Calculated properties

Formula  Symmetry  System  Functional  Total spin moment per cell [Bohr magnetons]  Highest spin magnetic moment among all atomic sites [Bohr magnetons]
NaTaN₂  I-42d  point defect Si(N), 1/16 substitution  DFT (PBEsol)  1  0.293